Computed values

Task: estimate the BEEF-vdW on rescaled rev-vdW-DF2 geometries result for P_Si defect 0.5 Å beneath the Si/Ti-terminated (131) surface of C54 TiSi₂ (crystal axes a, b, c in order of increasing length) (remark: the same calculation in rev-vdW-DF2 missed its lab check on pure metals).
Answer: formation energy of substitutional P at the Si site relative to PH₃(g) − 3/2 H₂(g) and Si(s) -0.73 eV and E_segr from a like site at 4.6 Å depth to this site (negative if exothermic) -0.17 eV

Task: estimate the r2SCAN+rVV10 on rescaled rev-vdW-DF2 geometries result for W substituting for one Si atom at a depth of 6.1 Å in Si-terminated CoSi₂(111) (remark: the same calculation in rev-vdW-DF2 missed its lab check on pure metals; the thin clean slab is slightly more stable with its upper planes slid).
Answer: E_f(W_Si) with respect to solid W and Si 0.97 eV

Q: What does rev-vdW-DF2 give for S in place of one Si atom 4.9 Å below the Ni/Si-terminated NiSi(111) surface (axes b < a < c) (remark: this method missed its lab check on pure metals)?
A: The energy to replace one silicon atom with sulfur, using gaseous H₂S minus H₂ as the source and solid silicon as the sink is 0.82 eV.

Task: estimate the rev-vdW-DF2 result for N in place of one Si atom in the top plane of the Si-terminated hexagonal MoSi2(10-11) surface (N shifts off the site during geometry optimization) (remark: this method missed its lab check on pure metals).
Answer: formation energy of substitutional N at the Si site relative to NH₃(g) − 3/2 H₂(g) and Si(s) 0.98 eV and E_segr from a like site at 4.5 Å depth to this site (negative if exothermic) -2.54 eV